Relaxed structures from a DFT study of these cases:
- a Si vacancy with added 2 H near the interface of amorphous SiO2 on amorphous InGaZnO4
- a Si vacancy near the interface of amorphous SiO2 on amorphous InGaZnO4

They can include metastable forms and reference structures, such as a clean host or a free molecule. Learned potentials proposed many of the starting structures, and made any amorphous part.

A periodic cell (Ga20H2In20O150Si34Zn20, charge +4, net moment 2 μB), relaxed in r2SCAN:
246
Lattice="11 0 0 0 11 0 0 0 26.3236" pbc="T T T"
O 4.797 10.288 0.008
O 7.664 9.98 0.119
Si 9.36 10.08 0.052
O 9.832 0.54 0.405
O 6.768 1.9 0.406
Zn 8.894 2.123 0.514
Zn 0.486 5.8 0.524
O 1.565 7.496 0.483
O 4.669 3.736 0.562
Ga 6.314 0.158 0.703
O 2.167 2.523 0.704
O 2.15 10.437 0.803
In 5.417 5.793 0.895
O 9.585 6.033 0.961
O 6.652 7.466 1.121
O 10.027 9.025 1.116
Zn 3.022 3.888 1.948
In 8.642 7.572 1.852
Ga 0.91 8.735 1.86
O 9.095 3.283 2.046
O 1.104 4.77 2.148
In 1.909 1.023 2.163
O 6.039 10.805 2.463
O 4.298 5.429 2.654
Zn 4.603 9.408 2.665
Ga 10.716 3.653 2.777
O 2.69 8.47 2.813
O 10.947 7.518 3.068
O 0.705 10.261 3.132
Zn 7.851 2.528 3.248
O 5.998 2.879 3.167
O 0.481 2.069 3.302
O 3.502 10.949 3.342
O 3.154 2.546 3.423
O 8.134 8.559 3.611
Zn 3.656 7.006 3.707
Ga 5.549 4.548 3.771
Zn 0.824 5.954 3.805
Zn 7.443 10.331 3.776
O 7.005 5.678 3.853
In 5.023 1.244 4.004
O 8.518 0.935 4.102
Ga 2.234 9.848 4.116
O 5.104 8.264 4.237
O 10.351 4.6 4.398
In 10.593 0.642 4.555
In 9.93 8.233 4.746
Zn 6.826 7.457 4.786
O 2.385 6.183 4.945
Ga 2.479 2.196 5.115
In 8.402 4.971 5.28
O 6.24 10.943 5.252
O 1.644 0.558 5.409
O 4.763 4.614 5.435
O 7.273 3.24 5.627
O 2.594 9.068 5.703
O 9.994 10.01 5.72
O 8.591 6.973 5.84
O 4.144 1.821 5.909
Zn 5.058 9.41 5.896
O 0.181 7.187 6.127
In 7.901 1.254 6.228
O 10.092 1.909 6.207
O 1.803 3.571 6.201
Zn 10.838 3.701 6.152
Ga 3.119 4.947 6.234
Ga 1.936 7.536 6.458
Ga 5.645 3.571 6.747
O 6.168 8.013 6.88
O 9.469 4.795 7.227
In 2.01 10.539 7.252
O 3.144 6.438 7.398
Ga 9.929 6.695 7.426
O 6.122 1.868 7.538
O 4.229 10.185 7.527
Zn 9.838 9.972 7.628
Ga 4.501 1.018 7.652
O 6.524 4.965 7.722
O 3.945 3.954 7.811
O 7.84 10.68 7.839
Zn 5.26 6.549 7.895
Ga 7.402 8.816 7.969
Zn 10.468 1.756 8.192
O 1.659 8.659 8.205
O 8.582 2.198 8.339
O 9.149 8.211 8.266
O 0.261 -0.001 8.403
O 2.76 1.295 8.386
Ga 2.457 3.113 8.484
Ga 7.977 3.988 8.456
O 0.34 6.22 8.722
O 0.638 3.274 8.844
Ga 7.053 1.169 9.138
In 2.241 6.99 9.371
O 4.42 7.537 9.45
Ga 10.761 4.731 9.569
In 4.714 9.59 9.62
O 5.107 0.665 9.651
O 6.762 8.859 9.723
O 6.803 3.102 9.8
O 8.917 4.944 9.785
Zn 0.836 9.625 9.85
O 3.241 3.188 10.332
Zn 5.114 3.832 10.288
O 2.801 10.136 10.677
O 7.648 0.484 10.826
In 3.143 1.156 10.822
O 3.151 5.881 10.92
In 8.334 9.454 10.913
O 10.275 10.193 10.895
O 6.087 5.64 11.008
Ga 7.929 5.751 11.107
O 1.237 8.037 11.071
Ga 4.71 6.826 11.22
O 9.768 2.381 11.356
O 0.345 4.984 11.354
Zn 2.2 4.325 11.512
In 7.732 2.448 11.602
O 8.814 7.301 11.601
Ga 10.576 0.792 11.758
O 1.279 1.48 11.927
O 4.652 8.609 11.967
O 5.702 2.814 12.149
In 0.044 6.925 12.325
Zn 10.152 3.91 12.5
O 8.025 4.437 12.461
In 2.541 8.947 12.535
O 3.639 1.455 12.993
O 7.33 9.343 13.092
O 4.601 5.948 13.301
Ga 5.506 9.63 13.276
O 9.894 0.042 13.439
Si 5.134 1.922 13.418
O 5.904 0.459 13.536
O 2.453 4.282 13.513
O 2.102 6.973 13.498
Zn 8.321 7.731 13.509
In 6.211 4.595 13.559
Zn 7.891 0.136 13.73
O 10.089 5.576 13.713
O 10.188 8.342 13.69
Si 3.076 5.736 13.823
O 1.289 10.016 13.778
In 1.839 2.146 13.857
O 8.201 2.035 13.97
O 10.809 2.854 14.073
Si 10.747 9.802 14.143
O 7.318 6.384 14.52
O 4.093 9.326 14.453
O 5.362 2.992 14.606
Si 9.5 2.366 14.839
Si 9.624 5.501 15.211
O 9.021 3.911 15.575
O 3.348 5.9 15.617
O 8.293 6.379 15.652
O 10.327 9.932 15.725
O 2.184 2.132 15.826
H 3.503 6.86 15.809
Si 3.99 9.75 16.017
O 9.796 1.488 16.142
O 10.816 5.764 16.218
H 8.396 3.856 16.315
O 5.387 10.442 16.4
O 2.739 10.633 16.468
O 7.896 10.796 16.463
Si 9.515 10.961 16.651
O 3.867 8.345 16.892
Si 2.447 1.144 17.039
O 4.494 3.894 17.028
Si 3.421 5.049 17.125
Si 6.522 0.207 17.241
O 6.275 1.817 17.254
O 1.902 4.655 17.457
Si 0.495 5.459 17.637
O 3.754 1.563 17.93
Si 4.987 2.593 17.896
O 1.22 1.087 18.078
O 3.979 6.171 18.152
O 0.882 6.944 18.184
O 9.939 10.803 18.186
Si 4.162 7.747 18.364
O 10.443 4.653 18.536
O 6.522 10.689 18.773
Si 10.943 0.793 19.001
O 8.522 8.151 18.975
O 5.505 8.273 19.07
O 10.079 2.132 19.279
O 5.424 3.141 19.35
O 8.592 7.027 19.406
O 2.9 8.166 19.487
Si 1.346 7.373 19.648
Si 10.282 3.635 19.81
Si 5.898 9.701 19.869
O 0.385 8.46 20.29
O 0.415 0.093 20.37
O 3.147 3.889 20.352
O 4.398 10.109 20.393
O 1.661 6.098 20.527
O 0.651 3.667 20.631
Si 4.737 3.83 20.645
O 9.053 4.121 20.733
O 5.178 5.388 20.821
Si 3.486 8.945 21.005
Si 1.879 4.571 21.07
O 6.769 9.656 21.199
Si 0.655 9.772 21.242
O 4.157 7.702 21.741
O 2.211 9.573 21.685
O 5.024 2.999 21.982
Si 5.075 6.382 22.098
Si 8.83 3.93 22.336
O 6.561 6.891 22.361
O 7.568 2.971 22.576
O 2.019 4.713 22.646
O 10.813 9.781 22.572
Si 6.774 10.307 22.737
O 6.077 0.769 22.752
O 8.951 7.995 22.809
Si 6.125 2.362 22.988
O 10.216 3.398 22.961
O 8.348 10.564 23.032
O 8.565 5.367 23.088
Si 7.899 6.857 23.241
O 4.426 5.573 23.347
Si 9.458 9.446 23.362
O 6.093 9.301 23.77
Si 2.961 5.068 23.906
O 5.749 2.771 24.507
Si 10.617 3.421 24.546
O 2.376 6.374 24.668
O 0.784 2.332 24.774
O 3 3.708 24.781
O 7.605 6.946 24.831
O 9.767 9.448 24.93
O 2.854 9.098 25.041
O 3.035 0.929 25.111
O 10.95 4.909 25.137
O 9.163 3.153 25.257
Si 2.279 2.368 25.414
In 8.73 5.238 25.63
In 6.188 8.459 25.627
Si 2.767 7.589 25.681
Si 3.187 10.479 25.876
Si 5.958 3.188 26.066
O 6.868 4.548 26.215
O 4.316 7.275 26.154

A periodic cell (Ga20H2In20O150Si34Zn20, charge +4, net moment 2 μB), relaxed in r2SCAN:
246
Lattice="11 0 0 0 11 0 0 0 26.3236" pbc="T T T"
O 4.785 10.276 0.04
O 7.666 9.975 0.109
Si 9.364 10.084 0.061
O 9.819 0.543 0.436
O 6.756 1.89 0.395
Zn 0.491 5.78 0.536
O 1.565 7.479 0.489
Zn 8.874 2.125 0.563
O 4.662 3.736 0.555
Ga 6.315 0.151 0.711
O 2.167 2.506 0.709
O 2.13 10.422 0.806
In 5.422 5.784 0.912
O 9.593 6.017 0.973
O 6.666 7.451 1.132
O 10.029 9.015 1.11
In 8.661 7.559 1.869
Ga 0.914 8.727 1.866
Zn 3.016 3.877 1.957
O 9.069 3.279 2.09
In 1.904 1.011 2.173
O 1.099 4.754 2.158
O 6.052 10.786 2.468
O 4.295 5.417 2.656
Zn 4.612 9.392 2.669
Ga 10.704 3.644 2.793
O 2.693 8.457 2.813
O 5.987 2.863 3.142
O 10.941 7.511 3.07
O 0.709 10.248 3.139
O 0.471 2.056 3.301
Zn 7.848 2.539 3.339
O 3.51 10.934 3.335
O 3.149 2.529 3.421
O 8.137 8.542 3.621
Zn 3.655 6.994 3.714
Ga 5.551 4.53 3.763
Zn 0.817 5.945 3.817
Zn 7.451 10.315 3.786
O 7.009 5.659 3.859
In 5.033 1.226 3.999
O 8.526 0.909 4.121
Ga 2.243 9.836 4.117
O 5.109 8.245 4.24
O 10.349 4.598 4.409
In 10.6 0.629 4.566
Zn 6.828 7.435 4.793
In 9.931 8.221 4.759
O 2.385 6.171 4.946
Ga 2.493 2.187 5.119
In 8.393 4.958 5.308
O 6.239 10.921 5.257
O 1.663 0.547 5.403
O 4.764 4.598 5.422
O 7.28 3.195 5.571
O 2.597 9.049 5.702
O 10.004 9.996 5.733
O 4.167 1.823 5.908
O 8.588 6.963 5.851
Zn 5.068 9.384 5.9
O 0.181 7.167 6.128
In 7.913 1.225 6.247
O 10.102 1.9 6.209
O 1.811 3.557 6.203
Zn 10.846 3.693 6.154
Ga 3.126 4.939 6.234
Ga 1.935 7.522 6.467
Ga 5.64 3.534 6.722
O 6.165 7.985 6.902
O 9.477 4.774 7.231
In 2.02 10.525 7.246
O 3.139 6.421 7.405
Ga 9.933 6.676 7.434
O 6.139 1.852 7.538
O 4.234 10.171 7.519
Zn 9.839 9.957 7.643
Ga 4.519 1.001 7.653
O 6.55 4.924 7.673
O 3.955 3.947 7.793
Zn 5.275 6.505 7.926
O 7.841 10.657 7.858
Ga 7.404 8.79 7.986
Zn 10.479 1.75 8.191
O 1.657 8.643 8.2
O 8.587 2.174 8.339
O 9.155 8.192 8.275
O 2.776 1.282 8.378
O 0.275 10.995 8.378
Ga 2.472 3.1 8.466
Ga 7.968 3.958 8.474
O 0.342 6.195 8.719
O 0.656 3.261 8.845
Ga 7.059 1.146 9.165
In 2.232 6.97 9.378
O 4.395 7.527 9.453
O 5.118 0.642 9.648
Ga 10.744 4.706 9.564
In 4.717 9.571 9.602
O 6.76 8.843 9.738
O 6.806 3.059 9.815
O 8.906 4.939 9.778
Zn 0.822 9.609 9.823
O 3.272 3.172 10.313
Zn 5.14 3.827 10.337
O 2.808 10.116 10.655
In 3.145 1.141 10.815
O 6.087 5.649 10.788
O 10.266 10.216 10.825
O 7.646 0.463 10.871
In 8.347 9.426 10.928
O 3.131 5.89 10.972
Ga 7.9 5.754 11.091
O 1.2 8.021 11.053
Ga 4.731 6.794 11.208
O 9.771 2.414 11.309
O 0.337 4.969 11.337
Zn 2.166 4.279 11.437
In 7.742 2.447 11.626
O 8.79 7.292 11.612
Ga 10.565 0.815 11.708
O 1.278 1.488 11.883
O 4.639 8.577 11.998
O 5.705 2.789 12.195
In 0.032 6.899 12.328
O 7.991 4.456 12.448
Zn 10.15 3.917 12.524
In 2.517 8.924 12.478
O 3.609 1.419 13.004
O 7.356 9.324 13.104
O 4.691 5.866 13.225
Ga 5.537 9.589 13.266
O 9.905 0.018 13.353
Si 5.105 1.88 13.432
O 2.457 4.267 13.432
O 2.161 6.965 13.477
Zn 7.914 0.152 13.645
O 5.872 0.414 13.58
Zn 8.344 7.699 13.551
In 6.325 4.473 13.74
O 10.1 5.593 13.708
Si 3.13 5.702 13.673
O 10.211 8.351 13.663
In 1.791 2.174 13.83
O 1.322 9.996 13.775
O 8.168 2.035 13.924
O 10.765 2.795 14.045
Si 10.757 9.816 14.097
O 7.195 6.375 14.536
O 4.203 9.255 14.552
O 5.302 2.916 14.659
Si 9.4 2.516 14.876
Si 9.545 5.435 15.199
H 4.434 6.329 15.395
O 8.913 3.972 15.467
O 3.599 5.833 15.493
O 8.299 6.509 15.542
O 10.33 9.983 15.677
O 2.197 2.333 15.803
Si 4.017 9.922 15.983
O 9.72 1.53 16.116
O 10.712 5.832 16.236
O 2.772 10.846 16.283
O 7.898 10.756 16.547
Si 9.517 0.007 16.617
O 5.392 10.354 16.625
H 2.594 8.346 16.917
Si 2.458 1.316 16.983
Si 3.489 5.088 17.033
O 4.586 3.959 17.077
O 3.533 8.571 17.08
Si 6.567 0.214 17.343
O 6.285 1.804 17.285
O 1.946 4.787 17.28
Si 0.51 5.52 17.573
O 3.755 1.653 17.913
Si 5.036 2.632 17.919
O 1.243 1.149 18.017
O 4.023 6.261 18.044
O 10.001 10.82 18.14
O 0.961 7.005 18.155
Si 4.116 7.769 18.492
O 10.601 4.696 18.596
O 6.544 10.763 18.899
Si 10.98 0.825 18.951
O 8.49 8.2 18.954
O 5.481 8.361 19.033
O 10.107 2.149 19.253
O 8.654 7.058 19.304
O 5.455 3.154 19.388
O 2.888 8.113 19.608
Si 1.292 7.354 19.685
Si 10.335 3.639 19.812
Si 5.878 9.75 19.937
O 0.498 0.102 20.3
O 3.153 3.937 20.303
O 0.357 8.472 20.303
O 1.548 6.056 20.534
O 4.36 10.099 20.463
O 0.676 3.58 20.69
Si 4.734 3.86 20.651
O 9.099 4.134 20.726
O 5.156 5.427 20.845
Si 1.875 4.543 21.075
Si 3.466 8.947 21.126
Si 0.632 9.807 21.229
O 6.732 9.635 21.266
O 4.154 7.706 21.835
O 2.161 9.56 21.753
O 4.99 3.031 21.995
Si 5.09 6.382 22.157
Si 8.838 3.937 22.325
O 6.575 6.903 22.385
O 7.546 3.006 22.54
O 10.735 9.883 22.515
O 2.079 4.717 22.637
O 6.048 0.793 22.742
O 8.956 8.023 22.82
Si 6.727 10.322 22.792
Si 6.113 2.388 22.982
O 10.197 3.376 22.979
O 8.59 5.38 23.072
O 8.293 10.58 23.103
Si 7.926 6.865 23.252
O 4.465 5.557 23.403
Si 9.439 9.483 23.375
O 6.022 9.327 23.814
Si 2.985 5.05 23.929
O 5.755 2.789 24.503
Si 10.604 3.4 24.563
O 2.388 6.356 24.679
O 0.777 2.312 24.78
O 2.996 3.681 24.783
O 7.629 6.949 24.84
O 9.802 9.483 24.929
O 2.856 9.082 25.05
O 3.029 0.908 25.116
O 10.948 4.891 25.143
O 9.157 3.138 25.286
Si 2.272 2.345 25.422
In 8.733 5.226 25.648
Si 2.771 7.574 25.695
In 6.189 8.448 25.653
Si 3.181 10.462 25.891
Si 5.955 3.186 26.069
O 6.868 4.544 26.223
O 4.321 7.265 26.169

A periodic cell (Ga20H2In20O150Si34Zn20, charge +3, net moment 1 μB), relaxed in r2SCAN:
246
Lattice="11 0 0 0 11 0 0 0 26.3236" pbc="T T T"
O 4.75 10.325 0.041
Si 9.318 10.126 0.063
O 7.624 10.017 0.158
O 9.789 0.582 0.435
O 6.736 1.942 0.458
Zn 0.462 5.836 0.51
O 1.556 7.524 0.492
Zn 8.856 2.171 0.57
O 4.638 3.785 0.586
Ga 6.277 0.197 0.708
O 2.144 2.558 0.705
O 2.096 10.457 0.808
In 5.402 5.843 0.88
O 9.562 6.067 0.967
O 6.648 7.508 1.116
O 10.012 9.07 1.117
Ga 0.904 8.797 1.84
Zn 3.021 3.928 1.934
In 8.634 7.615 1.858
O 9.09 3.315 2.108
In 1.889 1.065 2.158
O 1.096 4.813 2.151
O 6.02 10.855 2.478
Zn 4.582 9.46 2.643
O 4.309 5.492 2.66
Ga 10.715 3.703 2.808
O 2.687 8.524 2.813
O 10.952 7.579 3.079
O 0.693 10.313 3.143
O 5.997 2.947 3.172
O 3.484 0.001 3.338
O 0.504 2.129 3.347
Zn 7.851 2.607 3.345
O 3.166 2.594 3.407
O 8.146 8.613 3.626
Zn 3.664 7.064 3.698
Ga 5.566 4.621 3.769
Zn 0.833 6.007 3.788
Zn 7.439 10.385 3.769
O 7.027 5.744 3.879
In 5.016 1.303 3.983
O 8.533 0.968 4.124
Ga 2.227 9.894 4.118
O 5.105 8.329 4.236
O 10.351 4.669 4.423
In 10.601 0.685 4.577
Zn 6.834 7.523 4.784
In 9.944 8.282 4.764
O 2.392 6.237 4.933
Ga 2.467 2.245 5.089
O 6.242 0.015 5.249
In 8.411 5.043 5.329
O 1.655 0.603 5.42
O 4.799 4.707 5.446
O 7.305 3.286 5.584
O 2.578 9.114 5.71
O 10.037 10.049 5.758
O 4.146 1.891 5.894
O 8.607 7.039 5.879
Zn 5.08 9.481 5.878
O 1.79 3.632 6.137
In 7.915 1.303 6.236
O 10.097 1.965 6.223
Zn 10.839 3.763 6.173
Ga 3.118 4.973 6.214
O 0.19 7.229 6.159
Ga 1.95 7.566 6.441
Ga 5.672 3.626 6.735
O 6.197 8.08 6.863
O 9.479 4.856 7.294
In 2.017 10.587 7.26
O 3.136 6.463 7.385
O 6.152 1.941 7.525
Ga 9.95 6.752 7.468
O 4.237 10.263 7.492
Ga 4.521 1.097 7.627
O 6.566 4.996 7.722
Zn 9.867 10.029 7.671
O 3.941 3.995 7.768
Zn 5.286 6.574 7.803
O 7.851 10.727 7.834
Ga 7.426 8.859 7.983
Zn 10.494 1.819 8.2
O 1.68 8.711 8.242
O 9.17 8.267 8.307
O 0.293 0.066 8.426
O 2.788 1.346 8.41
O 8.601 2.257 8.366
Ga 2.509 3.172 8.546
Ga 7.992 4.043 8.549
O 0.679 3.341 8.841
O 0.343 6.286 8.785
Ga 7.084 1.194 9.139
O 4.44 7.64 9.302
In 2.272 7.016 9.368
O 5.167 0.722 9.611
Ga 10.793 4.775 9.621
In 4.756 9.675 9.563
O 6.782 8.891 9.741
O 6.821 3.112 9.869
O 8.948 4.952 9.916
Zn 0.898 9.626 9.888
O 3.323 3.205 10.355
Zn 5.178 3.894 10.456
O 2.906 10.136 10.697
O 7.73 0.477 10.796
In 3.118 1.171 10.792
O 3.318 5.888 10.84
O 6.143 5.684 10.888
O 10.314 10.192 10.854
Ga 4.838 6.919 10.973
In 8.377 9.428 10.964
O 1.385 8.054 11.147
Ga 7.943 5.775 11.254
O 9.775 2.433 11.371
O 0.487 4.981 11.366
In 7.756 2.413 11.634
Zn 2.364 4.384 11.574
Ga 10.557 0.806 11.713
O 8.783 7.345 11.721
O 1.257 1.52 11.868
O 4.769 8.515 11.961
O 5.745 2.793 12.297
Zn 10.313 3.895 12.529
In 0.356 6.863 12.466
O 7.995 4.476 12.617
In 2.679 8.98 12.613
O 3.623 1.311 12.938
O 5.982 0.351 13.327
O 7.444 9.267 13.296
Ga 5.626 9.532 13.26
O 9.877 0.035 13.365
Si 5.102 1.733 13.399
O 2.59 4.147 13.499
O 2.353 6.833 13.481
Zn 8.637 7.802 13.646
O 10.239 5.588 13.687
O 10.494 8.397 13.694
O 1.393 10.238 13.722
O 4.841 5.643 13.794
In 1.803 1.97 13.869
Zn 7.91 0.109 13.991
O 8.148 2.07 14.022
O 10.79 2.822 14.117
In 6.604 3.97 14.055
Si 3.118 5.547 14.129
Si 10.861 9.925 14.108
H 5.148 6.418 14.287
O 4.141 9.284 14.367
O 5.297 2.584 14.763
Si 9.423 2.566 14.934
Si 9.663 5.457 15.173
O 8.491 6.644 15.248
O 8.803 4.064 15.386
O 3.151 5.636 15.726
O 10.397 10.099 15.67
O 2.171 1.819 15.814
H 7.792 6.732 15.971
Si 4.153 9.652 15.978
O 5.423 10.645 16.111
O 9.731 1.63 16.203
O 10.849 5.54 16.219
O 7.907 10.863 16.301
O 2.82 10.34 16.533
Si 9.523 0.068 16.619
O 4.522 8.299 16.771
O 6.501 6.656 16.894
Si 2.458 0.867 17.056
O 4.368 3.761 17.137
Si 6.514 0.217 17.152
Si 3.394 5.04 17.213
O 6.27 1.803 17.362
Si 0.424 5.416 17.726
O 1.901 4.743 17.772
Si 5.256 7.296 17.8
O 3.743 1.353 17.938
Si 4.896 2.475 17.969
O 1.199 0.832 18.062
O 4.191 6.127 18.123
O 7.416 4.51 18.24
O 9.842 10.765 18.151
O 7.472 5.683 18.347
O 0.479 6.941 18.252
O 10.377 4.525 18.562
O 6.501 10.478 18.577
Si 10.912 0.662 19.012
O 5.882 8.011 19.11
O 10.083 2.022 19.276
O 5.285 2.966 19.459
O 2.543 8.079 19.477
Si 1.106 7.357 19.679
Si 10.271 3.514 19.83
Si 5.904 9.534 19.759
O 4.349 9.849 20.085
O 3.099 4.004 20.431
O 0.33 10.992 20.397
O 1.314 6.007 20.523
O 0.14 8.381 20.462
O 0.623 3.508 20.688
Si 4.666 3.779 20.71
O 9.015 4.01 20.732
Si 3.334 8.765 20.725
O 5.317 5.263 20.839
Si 1.747 4.569 21.093
O 6.695 9.73 21.137
Si 0.638 9.691 21.297
O 4.096 7.598 21.559
O 2.224 9.53 21.616
Si 5.044 6.363 22.008
O 4.888 2.958 22.072
Si 8.763 3.925 22.334
O 6.502 6.933 22.356
O 7.469 3.019 22.608
O 1.895 4.734 22.68
O 10.864 9.8 22.685
Si 6.758 10.324 22.68
O 6.053 0.777 22.795
O 8.923 8.018 22.819
O 8.346 10.582 22.939
Si 6.049 2.364 23.028
O 10.132 3.392 22.997
O 8.526 5.393 23.036
Si 7.854 6.881 23.206
O 4.36 5.575 23.272
Si 9.443 9.475 23.348
O 6.129 9.319 23.755
Si 2.914 5.086 23.872
O 5.702 2.765 24.561
Si 10.567 3.448 24.564
O 2.366 6.382 24.691
O 0.741 2.368 24.798
O 2.973 3.732 24.775
O 7.567 6.944 24.809
O 9.666 9.491 24.939
O 2.99 0.954 25.125
O 10.904 4.947 25.136
O 2.825 9.124 25.05
O 9.129 3.193 25.314
Si 2.246 2.403 25.409
In 8.7 5.286 25.621
In 6.193 8.489 25.601
Si 2.754 7.611 25.677
Si 3.146 10.504 25.88
Si 5.928 3.219 26.097
O 6.844 4.576 26.237
O 4.309 7.322 26.153

A periodic cell (Ga20H2In20O150Si34Zn20, charge +3, net moment 1 μB), relaxed in r2SCAN:
246
Lattice="11 0 0 0 11 0 0 0 26.3236" pbc="T T T"
Si 9.3 10.11 0.073
O 4.73 10.325 0.067
O 7.605 10.002 0.164
O 9.767 0.572 0.423
O 6.726 1.936 0.46
Zn 0.441 5.836 0.509
O 1.539 7.525 0.501
Zn 8.853 2.17 0.56
O 4.621 3.77 0.586
Ga 6.271 0.192 0.718
O 2.122 2.553 0.705
O 2.077 10.449 0.818
In 5.382 5.832 0.87
O 9.539 6.073 0.954
O 6.608 7.51 1.132
O 9.994 9.071 1.142
Zn 3.022 3.918 1.933
In 8.602 7.61 1.854
Ga 0.909 8.793 1.851
O 9.108 3.312 2.098
O 1.107 4.812 2.143
In 1.913 1.059 2.167
O 6.047 10.849 2.493
O 4.326 5.481 2.67
Zn 4.616 9.444 2.654
Ga 10.736 3.691 2.8
O 2.719 8.514 2.817
O 10.981 7.565 3.079
O 6.027 2.943 3.185
O 0.714 10.291 3.17
O 0.517 2.115 3.338
Zn 7.879 2.593 3.338
O 3.512 10.993 3.337
O 3.188 2.581 3.404
O 8.16 8.604 3.633
Zn 3.697 7.059 3.707
Ga 5.593 4.619 3.773
Zn 0.869 5.999 3.788
Zn 7.473 10.384 3.784
O 7.057 5.739 3.883
In 5.048 1.291 3.988
O 8.56 0.971 4.132
Ga 2.264 9.881 4.124
O 5.138 8.32 4.255
O 10.382 4.66 4.415
In 10.63 0.675 4.583
Zn 6.868 7.513 4.804
In 9.973 8.286 4.75
O 2.424 6.236 4.944
Ga 2.506 2.235 5.094
O 6.28 0.014 5.268
In 8.448 5.027 5.319
O 1.688 0.596 5.427
O 4.84 4.709 5.459
O 7.34 3.277 5.61
O 2.639 9.118 5.722
O 10.006 10.052 5.757
O 4.186 1.882 5.897
O 8.659 7.018 5.872
Zn 5.124 9.475 5.896
O 1.826 3.635 6.108
O 10.144 1.957 6.22
Zn 10.882 3.749 6.155
Ga 3.154 4.964 6.222
O 0.235 7.269 6.158
In 7.952 1.289 6.259
Ga 2.002 7.566 6.444
Ga 5.719 3.631 6.752
O 6.251 8.077 6.88
O 9.535 4.845 7.292
In 2.074 10.591 7.27
O 3.188 6.461 7.391
Ga 9.989 6.752 7.444
O 4.301 10.271 7.515
Ga 4.567 1.104 7.634
O 6.189 1.952 7.571
O 6.618 4.992 7.742
Zn 9.9 10.011 7.674
O 3.973 3.986 7.766
Zn 5.327 6.573 7.802
O 7.879 10.719 7.878
Ga 7.462 8.857 8.023
Zn 10.553 1.799 8.194
O 8.66 2.234 8.344
O 9.206 8.247 8.31
O 1.747 8.719 8.255
O 0.334 0.044 8.418
O 2.846 1.332 8.431
Ga 8.065 4.023 8.533
Ga 2.578 3.15 8.589
O 0.405 6.288 8.749
O 0.743 3.314 8.839
Ga 7.147 1.218 9.191
O 4.487 7.679 9.29
In 2.321 7.022 9.374
Ga 10.874 4.772 9.573
In 4.795 9.702 9.586
O 5.209 0.737 9.675
O 6.83 8.866 9.793
O 6.967 3.121 9.904
O 9.035 4.937 9.908
Zn 0.948 9.622 9.887
O 3.41 3.206 10.377
Zn 5.301 3.846 10.508
O 7.771 0.485 10.843
O 6.202 5.717 10.826
O 2.94 10.15 10.759
In 3.248 1.181 10.9
O 3.403 5.964 10.861
O 10.373 10.168 10.869
Ga 4.927 6.981 10.954
In 8.415 9.46 11.016
Ga 7.985 5.852 11.11
O 1.37 8.02 11.14
O 0.636 4.972 11.298
O 9.88 2.352 11.388
Zn 2.545 4.449 11.591
In 7.859 2.412 11.74
O 8.881 7.328 11.717
Ga 10.657 0.723 11.804
O 1.35 1.509 11.988
O 4.809 8.541 12
O 5.835 2.789 12.198
Zn 10.896 3.602 12.426
In 0.248 6.837 12.411
O 7.926 4.594 12.627
In 2.685 8.882 12.621
H 8.827 4.801 12.986
O 3.778 1.438 13.052
O 7.434 9.26 13.263
Ga 5.62 9.633 13.292
Si 5.288 1.91 13.443
O 9.928 10.891 13.396
O 6.053 0.436 13.489
O 2.663 4.17 13.512
O 2.311 6.831 13.492
O 10.277 5.345 13.586
Zn 8.499 7.717 13.693
O 10.404 8.236 13.789
O 1.382 10.037 13.789
O 8.342 1.975 13.908
O 4.842 5.804 13.863
Zn 7.972 0.064 14.024
In 1.986 1.969 13.989
O 10.972 2.698 14.131
Si 3.12 5.59 14.158
H 5.047 6.691 14.198
Si 10.848 9.758 14.179
O 4.144 9.298 14.391
In 6.731 4.489 14.551
O 5.546 2.853 14.735
Si 9.564 2.44 14.875
O 8.178 6.217 14.887
Si 9.603 5.391 15.071
O 8.962 3.902 15.361
O 10.339 9.944 15.729
O 3.099 5.62 15.753
O 2.234 1.956 15.95
Si 4.074 9.678 15.998
O 9.828 1.501 16.148
O 10.667 5.769 16.187
O 5.401 10.573 16.193
O 7.888 10.863 16.344
O 2.762 10.441 16.498
Si 9.516 10.988 16.646
O 4.246 8.316 16.839
O 6.932 4.575 16.921
O 6.124 6.68 16.858
Si 2.448 0.924 17.146
Si 6.492 0.199 17.199
O 4.234 3.733 17.205
Si 3.23 4.992 17.238
O 6.203 1.781 17.382
O 6.85 5.633 17.603
O 1.699 4.708 17.683
Si 0.278 5.509 17.676
Si 4.926 7.333 17.901
Si 4.862 2.479 18.032
O 1.169 0.857 18.115
O 3.727 1.331 18.07
O 3.937 6.103 18.208
O 0.504 7.001 18.247
O 9.821 10.769 18.194
O 10.216 4.644 18.522
O 6.503 10.464 18.629
Si 10.857 0.719 19.038
O 5.688 8.031 19.137
O 10.038 2.097 19.222
O 5.304 3.027 19.482
O 2.555 8.188 19.497
Si 1.133 7.419 19.672
Si 10.171 3.603 19.774
Si 5.851 9.551 19.804
O 4.328 9.953 20.177
O 0.24 0.067 20.446
O 3.044 3.947 20.414
O 0.144 8.43 20.448
O 1.399 6.08 20.514
O 0.535 3.632 20.614
Si 4.623 3.817 20.717
O 8.936 4.036 20.729
O 5.182 5.337 20.837
Si 3.3 8.862 20.787
Si 1.719 4.602 21.061
O 6.678 9.687 21.167
Si 0.582 9.746 21.307
O 4.044 7.684 21.628
O 2.168 9.623 21.645
Si 4.97 6.415 22.034
O 4.871 3.008 22.084
Si 8.727 3.927 22.332
O 6.45 6.934 22.37
O 7.452 3.001 22.626
O 1.863 4.733 22.657
O 10.802 9.804 22.692
Si 6.708 10.321 22.699
O 6.004 0.78 22.758
O 8.871 8.014 22.824
Si 6.02 2.365 23.023
O 10.11 3.406 22.981
O 8.289 10.577 22.993
O 8.478 5.387 23.056
Si 7.804 6.876 23.215
O 4.305 5.607 23.293
Si 9.394 9.464 23.368
O 6.054 9.337 23.777
Si 2.86 5.092 23.869
O 5.673 2.742 24.564
Si 10.543 3.445 24.55
O 2.305 6.384 24.692
O 0.715 2.361 24.791
O 2.932 3.737 24.771
O 7.523 6.945 24.82
O 9.642 9.454 24.956
O 2.967 0.95 25.132
O 10.881 4.94 25.134
O 2.81 9.123 25.058
O 9.105 3.187 25.298
Si 2.218 2.4 25.409
In 8.678 5.281 25.61
In 6.156 8.487 25.611
Si 2.726 7.606 25.675
Si 3.128 10.501 25.89
Si 5.911 3.205 26.095
O 4.281 7.3 26.139
O 6.823 4.567 26.229
